First-principles data

| compound | symmetry | system | method | remark | result |
|---|---|---|---|---|---|
| CdMgCl4 | R-3m | temperature: 300 | r2SCAN+rVV10 | - | c-axis phonon thermal conductivity κph at room temperature (Boltzmann transport equation, r²SCAN meta-GGA) 0.63 W/(m·K) |
| AlGa3TeSe3 | P3m1 | - | r2SCAN+D4 | - | energy relative to competing phases 43 meV atom⁻¹ |
| CdBi2Te4 | R-3m | - | r2SCAN+rVV10 | - | modulus of rigidity 17 GPa; elastic modulus (E) 43 GPa |
| Fe5RhO9 | P3c1 | - | r²SCAN | - | calculated band gap 0.88 eV |
| Nb2MgN3 | P6322 | - | r²SCAN | - | modulus of rigidity 202 GPa; elastic modulus (E) 488 GPa |
| GeSiSe4 | I-4 | - | TASK | - | calculated TASK lowest direct band gap minus fundamental band gap 0.28 eV |
| Al4Ru3Fe3Si6 | P-4n2 | - | r²SCAN | - | compression modulus 195 GPa |
| Ga3Ir2 | P-3m1 | - | r²SCAN | - | E_form -0.42 eV per atom |
| PbNb2O6 | P-31c | (0001) surface | r²SCAN | may be polar | E_surf 1.11 J/m^2 |
| Au4HfSc | P4/mmm | spin-orbit: if heavy | the Boltzmann equation for a metal (on r2SCAN's electron-phonon coupling, with PBEsol's spin-orbit correction) | - | ρph(300 K) from r2SCAN with any SOC correction 19.20 micro-ohm cm; minimum eigenvalue of the electron-phonon resistivity tensor ρe-ph at room temperature 13.32 micro-ohm cm; ρ_max/ρ_min over crystal directions 12.33; electronic mean free path ℓ at room temperature from r²SCAN, with any spin–orbit coupling correction included 13.2 nm; r2SCAN Drude scattering time τ of electrons at room temperature, including any SOC correction 19.8 fs; line resistivity at 8 nm linewidth and 300 K (square cross-section, r2SCAN with any spin-orbit coupling correction) 24.8 micro-ohm cm |
| Nb3Sb | Pm-3n | wavelength: 633, thickness: 10 | PBEsol, for the best-conducting or the mean polarisation | above a zero of ε1 at 0.16 eV that is too damped to count | first plasmon energy Ep (best-conducting or mean polarisation) 20.17 eV |
| HfHg3Te2Br6 | P-3m1 | - | r2SCAN+rVV10 | - | net magnetization 0.00 Bohr magnetons per atom |